## cubic Ti₃Ir (#225)
HSE12s results
lowest optical phonon at the zone centre (negative if imaginary): 175.4 cm⁻¹